r2SCAN+rVV10 run on a shorted capacitor of wurtzite Al0.67Sc0.33N (0001) between Pt(111) electrodes, 8 cation planes thick, ordered alloy with zigzag chains of the rarer cation, fcc Pt strained to fit the film, abrupt single-domain model, with Mo in place of the metal of the electrode's first plane at its top interface (remark: not checked against measurements; an electrode reconstructed; such voltages were far off in lab checks, mostly with the wrong sign) finished: (φn^top − φn^bottom)/e at zero displacement field = -0.86 V